Computed values

According to PBEsol on HSE06 geometries, molybdenum in an interstitial position in m-hafnium dioxide (charge -1, spin 1/2, about C1 symmetry, nucleus: Mo with 5 O at 2.12 to 2.36 Å and 3 Hf at 2.53 to 2.82 Å, part of the defect and with the most spin) (remark: transition-metal guests' couplings missed their lab check; the orbital term is left out, and may be large) has an isotropic ⁹⁵Mo hyperfine coupling a of 40.6 MHz and an axial ⁹⁵Mo hyperfine coupling b (A∥ = a + 2b) of 24.5 MHz.
According to scalar-relativistic LDA, an isolated pair of neutral Li and Hf atoms (lowest electronic state found, relative to the separate atoms) (remark: not checked against measurements; lacks spin-orbit coupling, which matters here) has an energy relative to the separated atoms at R = 1.3 Å of 7.745 eV, an energy relative to the separated atoms at R = 1.4 Å of 5.042 eV, an energy relative to the separated atoms at R = 1.5 Å of 3.323 eV, an energy relative to the separated atoms at R = 1.6 Å of 2.195 eV, an energy relative to the separated atoms at R = 1.8 Å of 0.868 eV and an energy relative to the separated atoms at R = 2 Å of -0.057 eV.
According to DD-RSH-CAM, a bromine dopant on a carbon site in 4H-carborundum (at the 2b Wyckoff position with 4 Si nearest neighbours, average distance 1.88 Å) has a zero-phonon line energy E<sub>ZPL</sub> for capture of a hole by the defect with charge +2 of 1.90 eV, a d<sub>FC</sub> (hole capture, initial charge state +2) of 0.41 eV, a mean phonon energy E<sub>ph</sub> for capture of a hole by the +2 charge state of 73 meV, a lower bound on the HR factor for hole capture at charge +2 of 5.6, a ΔE<sub>b</sub> (classical, nonradiative hole capture, q = +2) of 1.37 eV and an emission maximum assuming radiative hole capture by a center of charge +2 of 1.49 eV.
At the HISS level, Be on C's site in C (space group Fd-3m) (net spin 3 μB at charge +1 and 2 μB at charge 0) (remark: the spin is unsure; such values missed their lab check) shows a full width at half maximum of the emission band at 0 K for electron capture at charge +1 of 0.50 eV.